Simulation summary

| Crystal | Space group | System | Theory | Calculated bandgap [eV] |
|---|---|---|---|---|
| ZrTaTi2Si4 | Pmmm | at 8 GPa | optB86b-vdW | 0.0 |